First-principles data

When demicheleite-(Br) (bismuth sulfobromide) is calculated with r²SCAN+rVV10, the average frequency weighted by the Bi partial VDOS is 76 1/cm, the average frequency weighted by the S partial VDOS is 243 1/cm and the average frequency weighted by the Br partial VDOS is 91 1/cm.

When R-niobium pentoxide is calculated with r2SCAN meta-GGA, the average frequency weighted by the Nb partial VDOS is 262 1/cm and the average frequency weighted by the O partial VDOS is 428 1/cm.

When monoclinic zinc molybdate (ZnMoO4) (space group P2/c, No. 13) is calculated with r2SCAN meta-GGA, the average frequency weighted by the Zn partial VDOS is 162 1/cm, the average frequency weighted by the Mo partial VDOS is 276 1/cm and the average frequency weighted by the O partial VDOS is 456 1/cm.

We ran r2SCAN meta-GGA on orthorhombic barium metaniobate (space group C222_1, No. 20) and found that its average frequency weighted by the Ba partial VDOS is 87 1/cm, its average frequency weighted by the Nb partial VDOS is 247 1/cm and its average frequency weighted by the O partial VDOS is 419 1/cm.

We ran r²SCAN+U on tetragonal Sr2FeAlO6 (space group P4/mmm, No. 123) and found that its DOS-weighted average phonon frequency ω_av is 319 1/cm, its Debye temperature from the first moment of the phonon density of states is 612 K, its max. phononic bandgap width is 0 1/cm, its zero-point energy (ZPE) is 59.4 meV atom⁻¹ and its c_v at 298 K is 0.569 kJ/(kg K).

We ran r²SCAN+rVV10 on monoclinic CrSb2S6 (space group C2/m, No. 12) and found that its average frequency weighted by the Cr partial VDOS is 234 1/cm, its average frequency weighted by the Sb partial VDOS is 135 1/cm and its average frequency weighted by the S partial VDOS is 230 1/cm.

We ran r2SCAN meta-GGA on orthorhombic hafnium titanate (HfTiO4) (space group P2_12_12, No. 18) and found that its average frequency weighted by the Hf partial VDOS is 156 1/cm, its average frequency weighted by the Ti partial VDOS is 290 1/cm and its average frequency weighted by the O partial VDOS is 444 1/cm.

When orthorhombic Mn2Fe3Al3 (space group Immm, No. 71) is calculated with r2SCAN meta-GGA, the average frequency weighted by the Mn partial VDOS is 201 1/cm, the average frequency weighted by the Fe partial VDOS is 196 1/cm and the average frequency weighted by the Al partial VDOS is 291 1/cm.

When monoclinic C6H10EuN3O11P2 (space group C2/c, No. 15) is calculated with r²SCAN+rVV10, the average frequency weighted by the Eu partial VDOS is 136 1/cm, the average frequency weighted by the C partial VDOS is 888 1/cm, the average frequency weighted by the P partial VDOS is 610 1/cm, the average frequency weighted by the O partial VDOS is 482 1/cm, the average frequency weighted by the N partial VDOS is 857 1/cm and the average frequency weighted by the H partial VDOS is 1680 1/cm.

When rhombohedral Ca2Zr7O16 (space group R-3, No. 148) is calculated with r2SCAN meta-GGA, the average frequency weighted by the Ca partial VDOS is 187 1/cm, the average frequency weighted by the Zr partial VDOS is 228 1/cm and the average frequency weighted by the O partial VDOS is 433 1/cm.

We ran r2SCAN meta-GGA on beta-calcium borohydride (space group P4_2/m, No. 84) and found that its average frequency weighted by the Ca partial VDOS is 147 1/cm, its average frequency weighted by the B partial VDOS is 573 1/cm and its average frequency weighted by the H partial VDOS is 1318 1/cm.

When spinel MnIn2O4 is calculated with r²SCAN+U, the average frequency weighted by the Mn partial VDOS is 189 1/cm, the average frequency weighted by the In partial VDOS is 177 1/cm and the average frequency weighted by the O partial VDOS is 419 1/cm.